Simulation summary

W (No. 229), ordered substitutional alloy with In occupying 1/16 of the W sites, W15In (Pm-3m), neutral cell, [100] uniaxial tension with lateral and shear stresses relaxed | RPBE | Cauchy stress at 1% tensile strain: 3.19 GPa | Cauchy stress at 2.5% tensile strain: 7.55 GPa | Cauchy stress at 5% tensile strain: 13.6 GPa | Cauchy stress at 7.5% tensile strain: 17.7 GPa | Cauchy stress at 10% tensile strain: 19.7 GPa | Cauchy stress at 12.5% tensile strain: 20.3 GPa
GaN (No. 186), ordered substitutional alloy with Al occupying 1/8 of the Ga sites, wurtzite, charge-neutral Ga7AlN8 supercell, space group P3m1, uniaxial tension along [0001], other stress components relaxed | DFT-r2SCAN | Cauchy stress at 1% tensile strain: 3.65 GPa | Cauchy stress at 2.5% tensile strain: 9.20 GPa | Cauchy stress at 5% tensile strain: 17.7 GPa | Cauchy stress at 7.5% tensile strain: 25.3 GPa | Cauchy stress at 10% tensile strain: 31.4 GPa | Cauchy stress at 12.5% tensile strain: 35.0 GPa
TaSi2 (No. 180), C40-type, [2-1-10] tensile loading, transverse and shear stresses relaxed | DFT-PBEsol | Cauchy stress at 1% tensile strain: 3.40 GPa | Cauchy stress at 2.5% tensile strain: 8.04 GPa | Cauchy stress at 5% tensile strain: 14.6 GPa | Cauchy stress at 7.5% tensile strain: 20.1 GPa | Cauchy stress at 10% tensile strain: 24.3 GPa | Cauchy stress at 12.5% tensile strain: 27.3 GPa
Ru (No. 194), ordered substitutional alloy with Cu occupying 1/16 of the Ru sites, Ru15Cu (P-6m2), uncharged cell, stretched in the [0001] direction with all other strains free to relax | RPBE | Cauchy stress at 1% tensile strain: 4.53 GPa | Cauchy stress at 2.5% tensile strain: 10.8 GPa | Cauchy stress at 5% tensile strain: 19.9 GPa | Cauchy stress at 7.5% tensile strain: 26.4 GPa | Cauchy stress at 10% tensile strain: 29.3 GPa | Cauchy stress at 12.5% tensile strain: 29.5 GPa
Al3Sc (No. 221), L1_2, 8 GPa constant pressure, tensile load along [100], other stress components relaxed, stress and strain referenced to the state under pressure | RPBE (remark: past the first instability in r2SCAN) | Cauchy stress at 17.5% tensile strain: 19.4 GPa | Cauchy stress at 20% tensile strain: 20.7 GPa | Cauchy stress at 22.5% tensile strain: 21.8 GPa | Cauchy stress at 25% tensile strain: 22.7 GPa | Cauchy stress at 27.5% tensile strain: 23.2 GPa | Cauchy stress at 30% tensile strain: 23.4 GPa
SiO2 (No. 92), α-cristobalite, uniaxial tension along [100], other stresses relaxed | DFT-r2SCAN | Cauchy stress at 17.5% tensile strain: 20.1 GPa | Cauchy stress at 20% tensile strain: 24.2 GPa | Cauchy stress at 22.5% tensile strain: 28.4 GPa | Cauchy stress at 25% tensile strain: 32.5 GPa | Cauchy stress at 27.5% tensile strain: 36.6 GPa | Cauchy stress at 30% tensile strain: 40.6 GPa
CdTe (No. 216), [210] tensile deformation with full transverse and shear relaxation | RPBE | Cauchy stress at 15% tensile strain: 3.93 GPa | Cauchy stress at 17.5% tensile strain: 4.32 GPa | Cauchy stress at 20% tensile strain: 4.60 GPa | Cauchy stress at 22.5% tensile strain: 4.78 GPa | Cauchy stress at 25% tensile strain: 4.88 GPa | Cauchy stress at 27.5% tensile strain: 4.91 GPa
TiB2 (No. 191), AlB2-type, uniaxial tension along [2-1-10], other stress components relaxed | RPBE | Cauchy stress at 15% tensile strain: 59.4 GPa | Cauchy stress at 17.5% tensile strain: 63.8 GPa
Pd2Si (No. 189), Fe2P-type, uniaxial tension along [10-10], other stress components relaxed | DFT-r2SCAN | Cauchy stress at 1% tensile strain: 1.05 GPa | Cauchy stress at 2.5% tensile strain: 2.66 GPa
SrF2 (No. 225), fluorite lattice, pulled along [110], free to deform laterally and in shear | DFT-PBEsol (remark: past the first instability in r2SCAN) | Cauchy stress at 30% tensile strain: 10.5 GPa